trigonal Pb₃SSe₂ in P3̄m1, (112̄0) surface, 6.4-Å-thick slab by optB86b-vdW -> E_vac − E_F 4.47 eV
GeTe2 in I-42d, (110) surface, 6.2 Å film by BEEF-vdW -> E_vac − E_F 4.77 eV